Computed values

harmonic transition-state theory on optB88-vdW//rev-vdW-DF2 run on SiH3N(CH3)2* dissociation to SiH2N(CH3)2* + H* on the Si-terminated (011) surface of MnP-type RhSi, axes ordered b < a < c, with a precoverage of 12.6 Si per nm², surface cell area 1.58 nm² (remark: the same calculation in rev-vdW-DF2 missed its lab check on clean surfaces' barriers; the search may have missed a lower arrangement of the layer; may be too fast, as any rise to the separated fragments isn't counted) finished: log10 of the rate constant of the forward reaction in s⁻¹ at 200 °C = 7.9, log10 of the rate constant of the forward reaction in s⁻¹ at 300 °C = 8.6, log10 of the rate constant of the forward reaction in s⁻¹ at 400 °C = 9.1, log10 of the reaction probability per gas-surface collision at 300 °C = -2.4
r2SCAN with semicore states run on a-In-Ga-O (cation ratio In:Ga = 1:1), O atom (bonded to 1 In and 2 Ga at 1.83 to 2.07 Å), undefected host, quenched structure no. 7 (remark: such values missed their lab check; a learned potential made the glass) finished: C_Q(¹⁷O) = 5.57 MHz
rev-vdW-DF2 run on β-Si3N4(0001) with 6.0 NH2/nm² and 6.0 NH/nm², band of the Si-N stretch of NH2 bonded to Si (mixed with the antisymmetric Si-N stretch of NH bonded to two Si; 3 modes per cell) at the reacting site after the step N-H* + N-Hf(NH2)3* → (N)2Hf(NH2)2* + NH3 (earlier: HfCl4 binds at N-H and loses Cl as HCl, then NH3 replaces the grafted group's Cl with NH2, releasing HCl (three times)), cell area 1.5 nm² (remark: the product may have lower forms) finished: average length of the stretching bonds = 1.731 Å
ωB97X-D3(BJ) run on transition state of the gas-phase ligand exchange MoH2(EtCp)2 + Al(CH3)3 → MoH(EtCp)2(CH3) + AlH(CH3)2, on the singlet potential energy surface finished: interatomic distance R(Mo-H) of the cleaving bond = 2.59 Å, Mayer bond index of the breaking Mo···H bond = 0.22, interatomic distance R(Al-C) of the cleaving bond = 2.06 Å, Mayer bond index of the breaking Al···C bond = 0.80, length of the forming Mo–C bond = 2.95 Å, Mayer's bond order for the nascent molybdenum-carbon bond = 0.24